Calculated properties

Task: estimate the LDA+SOC result for intermetallic ZrRuZn₂ in P4/mmm (fixed ZrRuAu₂ cell).
Answer: theoretical bandgap energy 0.00 eV

Task: estimate the DFT-r2SCAN result for Ca₄NAsTe in Cmcm.
Answer: average electron effective mass 0.34 m₀